{"formula": "polar orthorhombic (Pca2_1) Hf0.5Zr0.5O2, Al on 12.5% of cation sites, Ce on 6.25% of cation sites, compensating O vacancies on 3.12% of O sites", "case": "stress-free, one quasi-random Hf13Zr13Al4Ce2O62 cell", "xc": "HSE", "remark": "not checked against measurements; the polar phase is strongly distorted; uncertain, as one strain is very soft", "Hill bulk modulus [GPa]": 143, "Hill shear modulus [GPa]": 71}
{"formula": "Sc-doped polar orthorhombic (Pca2_1) HfO2 with Sc on 6.25% of cation sites, compensating vacancies on 1.56% and uncompensated vacancies on 3.12% of the O sites", "case": "stress-free, one quasi-random Hf30Sc2O61 cell", "xc": "r²SCAN", "remark": "not checked against measurements", "Hill bulk modulus [GPa]": 210, "Hill shear modulus [GPa]": 106}
{"formula": "La- and Ta-codoped o-ZrO2 (Pca2₁), La at 6.25% and Ta at 6.25% of the cation sublattice", "case": "stress-free, one quasi-random Zr28La2Ta2O64 cell", "xc": "DFT-LDA", "remark": "not checked against measurements", "Hill bulk modulus [GPa]": 216, "Hill shear modulus [GPa]": 102}
{"formula": "monoclinic (P21/c) ZrO2 with Te on 12.5% of the cation sites", "case": "stress-free, one quasi-random Zr28Te4O64 cell", "xc": "r2SCAN+rVV10", "remark": "not checked against measurements", "Hill bulk modulus [GPa]": 192, "Hill shear modulus [GPa]": 83}